Computed values

LDA run on Ru₃NiAl₆(010) surface in No. 38, 4.3 Å thick (remark: doubtful: it includes the strain energy of another functional's geometry) finished: γ_surf = 2.31 J/m2